gaseous Ir(OAc), name: (acetato)iridium | binary-encounter-Bethe (BEB) theory on G0W0 levels//ωB97X-D3(BJ) (remark: not checked against measurements; a ground state's spin is unsure) | electron-impact ionization rate coefficient (Maxwellian electrons, kT = 2 eV) 8.8e-16 m³/s | electron-impact ionization rate coefficient (Maxwellian electrons, kT = 3 eV) 5.4e-15 m³/s | electron-impact ionization rate coefficient (Maxwellian electrons, kT = 5 eV) 2.8e-14 m³/s | electron-impact ionization rate coefficient (Maxwellian electrons, kT = 10 eV) 1.2e-13 m³/s
NbAl3 (I4/mmm), La migration by the vacancy mechanism, on Al's site, paired with a vacancy of Al | r2SCAN meta-GGA (remark: not checked against measurements) | solute-vacancy binding energy (positive if they attract) 1.43 eV
2H-AlN, Ni replacing Al (NiAl), charge -2, spin 1/2, about Cs symmetry, nucleus: N with 3 Al at 1.82 Å and 1 Ni at 2.06 Å, 2.06 Å from the atom with the most spin | r2SCAN on HSE06 geometries | quadrupole coupling eQVzz/h of ¹⁴N 0.58 MHz | net spin on the atom (in its Voronoi cell) 0.024 electrons
MgO (Fm-3m), Na on Mg's site next to a vacancy of O, charge 0, spin 1/2, about C4v symmetry, nucleus: O with 6 Mg at 2.09 to 2.13 Å, 2.09 Å from the atom with the most spin, mean of 4 alike | r2SCAN on HSE06 geometries | net spin on the atom (in its Voronoi cell) 0.023 electrons
rhombohedral LaAlO3 (R-3c), Nb on Al's site | r2SCAN meta-GGA | distance from the Nb atom to its nearest neighbour, O (charge +2) 1.95 Å | displacement of the Nb atom from the lattice site (charge +2) 0.00 Å | distance from the Nb atom to its nearest neighbour, O (charge +1) 2.00 Å | displacement of the Nb atom from the lattice site (charge +1) 0.00 Å | distance from the Nb atom to its nearest neighbour, O (charge 0) 2.02 Å | displacement of the Nb atom from the lattice site (charge 0) 0.00 Å
HfZrO4 (P-1), Se on O's site, an ordered alloy, on the 2i site with 1 Hf + 2 Zr + 1 O neighbours at a mean 2.20 Å | DD-RSH-CAM (remark: an unsure finite-size correction) | transition level above valence band (+6/+4) 1.66 eV | transition level below conduction band (+6/+4) 4.87 eV
CH₃C(CH₃)NH* → CH₃C(CH₂)NH* + H* on Hf/N-terminated HfN(100) | harmonic transition-state theory on optB88-vdW//rev-vdW-DF2 (remark: the same calculation in rev-vdW-DF2 missed its lab check on barriers; the barrier may be far too high, as the path may not begin at the reactant's lowest pose) | log10 of the forward rate constant in s⁻¹ (200 °C) 3.7 | log10 of the forward rate constant in s⁻¹ (300 °C) 5.5 | log10 of the forward rate constant in s⁻¹ (400 °C) 6.8 | log10 of the backward rate constant in s⁻¹ (300 °C, per site at unit coverages) -0.3 | log10 of the reaction probability per collision from the gas (300 °C) 0.0
indium gallium oxide (amorphous, 1 In per 5 Ga), Ga atom (bonded to 4 O; to 5 O without the defect; 2.56 Å from the defect) at an O vacancy (charge +2; the missing O was bonded to 3 Ga; nearest metals Ga at 2.2 Å, Ga at 2.6 Å, Ga at 2.9 Å, Ga at 3.1 Å and Ga at 3.1 Å) | r2SCAN meta-GGA (remark: such values missed their lab check; a learned potential made the glass) | quadrupole coupling C_Q of ⁷¹Ga -19.9 MHz | field-gradient asymmetry η 0.74
a shorted capacitor of polar (Pca21) Hf0.5Zr0.5O2 (001) between Si-ended CoSi2(001) electrodes, 8 cation planes thick, ordered alloy, fluorite-type CoSi2 strained to fit the film, abrupt single-domain model, polarization counted from cubic fluorite, with 1/2 F added for each outermost cation at its top interface, polarized away from the top interface, at the interface that the polarization points away from | r2SCAN+rVV10 (remark: not checked against measurements; the electrode is strained by up to 5.1%; an electrode reconstructed) | greatest height of the film's O beyond its outermost cations 1.31 Å
gallium zinc oxide (amorphous, 1 Ga per 5 Zn), O atom (neighbours Zn at 1.91 Å (which has 4 O), Zn at 1.92 Å (4 O), Zn at 1.92 Å (4 O), Zn at 2.41 Å (4 O); 2.79 Å from the defect) at interstitial H (charge -1; as H on metal; nearest metals Zn at 1.6 Å, Zn at 1.6 Å, Zn at 2.8 Å, Zn at 2.9 Å and Zn at 3.2 Å) | r2SCAN meta-GGA (remark: not checked against measurements; a learned potential made the glass; usually not the lowest form at this charge; includes a lasting rearrangement of the glass; without the cell's charged background, about 0.2 eV higher per unit of positive charge; with the core hole its sign may differ) | initial-state O 1s binding-energy shift (relative to its element's mean in the defect-free film) -0.55 eV | initial-state O 1s binding-energy shift (relative to the same atom without the defect) -0.77 eV
gaseous Rh(MeCp)(C4H6), name: (butadiene)(methylcyclopentadienyl)rhodium | G0W0@ωB97X-D3(BJ)//ωB97X-D3(BJ) (remark: not checked against measurements) | binding energy of occupied level 13 (counted from the highest, with levels of like energy grouped) 14.9 eV | binding energy of occupied level 14 (counted from the highest, with levels of like energy grouped) 16.5 eV | binding energy of occupied level 15 (counted from the highest, with levels of like energy grouped) 16.8 eV | binding energy of occupied level 16 (counted from the highest, with levels of like energy grouped) 17.5 eV | binding energy of occupied level 17 (counted from the highest, with levels of like energy grouped) 18.0 eV | binding energy of occupied level 18 (counted from the highest, with levels of like energy grouped) 20.3 eV
bare Ta(110) surface, surface Ta atom (bonded to 10 Ta, and to 2 C and W of the adsorbate; level with the adsorbate-free surface's top heavy atom; one of 2 alike) beside the adsorbed product of the step W(CO)5* → W(CO)4* + CO* (earlier: W(CO)6 dissociates at its bond to CO), surface concentration Γ = 0.81 nm⁻² | PBEsol ΔSCF on r2SCAN+rVV10 geometries (remark: its lab check passed, but had no case like this; the product may have lower forms) | core-level Ta 4f7/2 binding energy (from the Fermi level, calibrated to one measured line) 21.97 eV | core-level Ta 4f7/2 binding-energy shift (relative to the substrate's own line) 0.41 eV
tetragonal (P42/nmc) ZrO₂ doped with 6.25 at.% Sn (cation basis), film constrained in plane to the (001) net of the polar phase, biaxially strained by -2%, own lowest-energy orientation, alloy modeled by one Zr₃₀Sn₂O₆₄ SQS | DFT-LDA (remark: not checked against measurements) | mean optical permittivity 5.56
molybdenum silicide Mo₃Si (Pm3̄n, cubic), Re solute, Δμi ≤ 0 and vacancy E_f ≥ 0 as the only bounds on the rich limits, no limits from other compounds | optB86b-vdW on r2SCAN geometries (remark: the same calculation in r2SCAN missed its lab check) | equilibrium activation energy of diffusion by Mo vacancies, from its most stable site (Mo-rich) 4.88 eV | equilibrium activation energy of diffusion by Mo vacancies, from its most stable site (Si-rich) 4.48 eV
single Mo adatom on the Cu(111) surface alloy with 25 at.% Cr in the outermost layer | r2SCAN+rVV10 (remark: this method missed its lab check on metal adatoms; functionals disagree on its spin; the added element's arrangement is assumed) | adsorption energy from the free atom (negative if bound) -3.176 eV
Q³ α-cristobalite SiO₂(101) surface (4.9 SiOH nm⁻²), band of the antisymmetric deformation of CH3 bonded to Si (6 modes per cell) at the reacting site before the step O-SiMe3* + AlMe2(OiPr) → O-AlMe(OiPr)* + SiMe4 (earlier: SiMe3(NMe2) binds at O-H and loses NMe2 as HNMe2), cell area 1.6 nm² | rev-vdW-DF2 (remark: not checked against measurements) | infrared intensity (per cell, field normal to the surface) 9.0 km/mol